rock-salt aluminum nitride
functional: PBEsol+SOC
theoretical widest band gap in the vicinity of the Fermi level: 4.638 eV
theoretical highest occupied to lowest unoccupied eigenvalue gap: 4.638 eV
expt.: AlN (wurtzite, P63mc): band gap 6.28 eV (300 K)

MoSn₂O₆ (P4₂/mnm), F-on-O substitution (site 1 of 2), 1 out of 24
functional: HSE
theoretical widest band gap in the vicinity of the Fermi level: 1.343 eV
theoretical highest occupied to lowest unoccupied eigenvalue gap: 1.343 eV
net spin magnetic moment per cell: 9 μ_B
largest single-site spin moment (m_max): 1.912 μ_B

tetragonal zircon BVO (I4₁/amd)
functional: r²SCANh
theoretical widest band gap in the vicinity of the Fermi level: 3.707 eV
theoretical highest occupied to lowest unoccupied eigenvalue gap: 3.707 eV

LiCuAl₂Se₄ (I4̄2m)
functional: HSE
theoretical widest band gap in the vicinity of the Fermi level: 2.570 eV
theoretical highest occupied to lowest unoccupied eigenvalue gap: 2.570 eV